AlN(0001), with OH on three in four of the top Al atoms and H2O on the rest, surface O atom (bonded to 2 H and Al; donating an H bond to Cl, donating an H bond to O; level with the adsorbate-free surface's top heavy atom) beside intact adsorbed HfCl4, coverage 1.00 per nm² / r²SCAN+rVV10 (remark: the slab has an unscreened polarization field; the surface is metastable, as it has a lower form; at best metastable, as a reacted form is lower; a bond of the surface opens) / shortest bond length O-H 1.00 Å / longest bond length O-H 1.04 Å / bond length O-Al 1.80 Å / hydrogen-bond length from H to its acceptor (donated to Cl) 1.96 Å / hydrogen-bond length from H to its acceptor (donated to O) 1.51 Å
(1̄11)-oriented monoclinic HfO₂ after surface hydroxylation (2.3 × 10¹⁴ terminal and 2.3 × 10¹⁴ bridging OH groups/cm²), surface O atom (bonded to 2 H and Hf; donating an H bond to O; 0.1 Å above the adsorbate-free surface's top heavy atom) beside intact adsorbed AlEt3, coverage 0.76 per nm² / r²SCAN+rVV10 (remark: a bond of the surface opens) / shortest bond length O-H 0.96 Å / longest bond length O-H 1.00 Å / bond length O-Hf 2.25 Å / hydrogen-bond length from H to its acceptor (donated to O) 1.68 Å